Compound, Case, Functional, Remark, Valence band maximum relative to the vacuum above [eV], Conduction band minimum relative to the vacuum above [eV]
6-layer WSe2 with AbA BcB AbA BcB AbA BcB stacking, "sites lettered from the bottom, anions in capitals", rev-vdW-DF2, not checked against measurements, -5.101, -4.063